Simulation summary

The oxygen vacancy in monoclinic ZrO2 (charge +2, on the O site with 3 Zr at 2.05 to 2.16 Å, atom: Zr with 6 O at 2.04 to 2.22 Å, 2.3 Å from the defect) was studied in PBEsol ΔSCF on r2SCAN geometries (remark: such values missed their lab check, which had only other elements), where its core-level Zr 3d binding-energy shift (relative to the perfect crystal) equals 0.48 eV.